DFT results

clean Co(0001) compared with amorphous SiO₂ with an OH density of 4.1 nm⁻², initial uptake of (1,3-cyclohexadiene)(p-cymene)ruthenium with no inhibitor, precursor partial pressure 10 Pa by transition-state theory on rev-vdW-DF2//r²SCAN+rVV10 (no better than guessing on published processes) (remark: this method missed its lab check on sticking probabilities; first steps on ideal surfaces, not a film's selectivity; one patch of a glass that a learned potential made; the limits are for a further step that takes 1 s or no time; the slab has a lower form; this approach missed its lab check on selectivity; uptake on SiO2 may be too low) → lower limit of log10 of the uptake rate on Co(0001) over that on SiO2 (150 °C) 0.7, lower limit of log10 of the uptake rate on Co(0001) over that on SiO2 (250 °C) 0.9, lower limit of log10 of the uptake rate on Co(0001) over that on SiO2 (350 °C) 1.1, upper limit of log10 of the uptake rate on Co(0001) over that on SiO2 (150 °C) 7.4, upper limit of log10 of the uptake rate on Co(0001) over that on SiO2 (250 °C) 8.9, upper limit of log10 of the uptake rate on Co(0001) over that on SiO2 (350 °C) 9.1